DFT results

amorphous In-Ga-O with In:Ga = 1:2, O atom (bonded to 1 In and 2 Ga; 2.24 Å from the defect) at an O vacancy holding one H (charge -1; as H on metal; the missing O was bonded to 3 Ga; nearest metals Ga at 1.6 Å, In at 2.2 Å, Ga at 2.3 Å, Ga at 2.9 Å and Ga at 3.4 Å) | r2SCAN (remark: not checked against measurements; a learned potential made the glass; metals trap two of the electrons, and in HSE06 such forms are almost never as stable as charge +1; without the cell's charged background, about 0.2 eV higher per unit of positive charge; with the core hole its sign may differ) | initial-state O 1s binding-energy shift (relative to its element's mean in the defect-free film): -0.05 eV | initial-state O 1s binding-energy shift (relative to the same atom without the defect): -0.39 eV
amorphous 1:2:1 indium-gallium-zinc oxide, O atom (bonded to 2 In, 1 Ga and 1 Zn; 2.27 Å from the defect) at an O vacancy with one H 2.3 Å away (charge -1; as H on metal; the missing O was bonded to 1 In, 2 Ga and 1 Zn; the metals nearest to the vacant site are Ga at 1.6 Å, In at 1.7 Å, Ga at 2.5 Å, Zn at 2.6 Å and In at 3.7 Å) | r2SCAN (remark: not checked against measurements; a learned potential made the glass; metals trap two of the electrons, and in HSE06 such forms are almost never as stable as charge +1; without the cell's charged background, about 0.2 eV higher per unit of positive charge; with the core hole its sign may differ) | initial-state O 1s binding-energy shift (relative to its element's mean in the defect-free film): -0.16 eV | initial-state O 1s binding-energy shift (relative to the same atom without the defect): -0.40 eV
amorphous In-Zn-O with In:Zn = 5:1, O atom (bonded to 4 In; 3.88 Å from the defect) at interstitial H (charge -1; as a hydroxyl; nearest metals Zn at 2.5 Å, Zn at 2.6 Å, In at 2.7 Å, In at 2.7 Å and In at 2.8 Å) | r2SCAN (remark: not checked against measurements; a learned potential made the glass; it may ionize in a larger cell; metals trap two of the electrons, and in HSE06 such forms are almost never as stable as charge +1; without the cell's charged background, about 0.2 eV higher per unit of positive charge; with the core hole its sign may differ) | initial-state O 1s binding-energy shift (relative to its element's mean in the defect-free film): 0.23 eV | initial-state O 1s binding-energy shift (relative to the same atom without the defect): 0.20 eV
amorphous In-Ga oxide (In:Ga = 1:1), O atom (neighbours Ga at 1.96 Å (which has 5 O), In at 2.11 Å (6 O), In at 2.19 Å (6 O), In at 2.27 Å (5 O); 2.09 Å from the defect) at an O vacancy (charge 0; the missing O was bonded to 2 In and 2 Ga; nearest metals Ga at 1.3 Å, In at 1.9 Å, In at 2.2 Å, Ga at 2.6 Å and Ga at 3.6 Å) | r2SCAN (remark: not checked against measurements; a learned potential made the glass; with the core hole its sign may differ) | initial-state O 1s binding-energy shift (relative to its element's mean in the defect-free film): 0.11 eV | initial-state O 1s binding-energy shift (relative to the same atom without the defect): 0.65 eV
amorphous In-Ga-O with In:Ga = 2:1, O atom (bonded to 2 In and 1 Ga; 2.59 Å from the defect) at an O vacancy (charge 0; the missing O was bonded to 4 In; nearest metals In at 1.8 Å, In at 1.9 Å, In at 2.4 Å, In at 2.5 Å and Ga at 3.5 Å) | r2SCAN (remark: not checked against measurements; a learned potential made the glass; with the core hole its sign may differ) | initial-state O 1s binding-energy shift (relative to its element's mean in the defect-free film): -0.07 eV | initial-state O 1s binding-energy shift (relative to the same atom without the defect): 0.25 eV
amorphous In-Ga-Zn oxide (In:Ga:Zn = 1:3:6), O atom (bonded to 4 Zn; 3.35 Å from the defect) at interstitial H (charge +1; as a hydroxyl; nearest metals Ga at 2.4 Å, Ga at 2.5 Å, Zn at 2.6 Å, Zn at 2.7 Å and Ga at 2.9 Å) | r2SCAN (remark: not checked against measurements; a learned potential made the glass; without the cell's charged background, about 0.2 eV higher per unit of positive charge; with the core hole its sign may differ) | initial-state O 1s binding-energy shift (relative to its element's mean in the defect-free film): -0.19 eV | initial-state O 1s binding-energy shift (relative to the same atom without the defect): 0.02 eV
amorphous In-Zn-O with In:Zn = 2:1, O atom (bonded to 2 In and 2 Zn; 2.60 Å from the defect) at an O vacancy with one H 2.7 Å away (charge -1; as H on metal; the missing O was bonded to 3 In and 1 Zn; the metals nearest to the vacant site are In at 1.5 Å, In at 2.1 Å, Zn at 2.2 Å, In at 2.4 Å and In at 3.7 Å) | r2SCAN (remark: not checked against measurements; a learned potential made the glass; it may ionize in a larger cell; metals trap two of the electrons, and in HSE06 such forms are almost never as stable as charge +1; without the cell's charged background, about 0.2 eV higher per unit of positive charge; with the core hole its sign may differ) | initial-state O 1s binding-energy shift (relative to its element's mean in the defect-free film): 0.24 eV | initial-state O 1s binding-energy shift (relative to the same atom without the defect): -0.22 eV
amorphous In-Zn-O with In:Zn = 1:1, O atom (bonded to 1 In and 3 Zn; 3.88 Å from the defect) at interstitial H (charge -1; as a hydroxyl; nearest metals Zn at 2.6 Å, Zn at 2.6 Å, In at 2.7 Å, In at 2.7 Å and Zn at 3.0 Å) | r2SCAN (remark: not checked against measurements; a learned potential made the glass; it may ionize in a larger cell; metals trap two of the electrons, and in HSE06 such forms are almost never as stable as charge +1; includes a lasting rearrangement of the glass; without the cell's charged background, about 0.2 eV higher per unit of positive charge; with the core hole its sign may differ) | initial-state O 1s binding-energy shift (relative to its element's mean in the defect-free film): -0.21 eV | initial-state O 1s binding-energy shift (relative to the same atom without the defect): 0.02 eV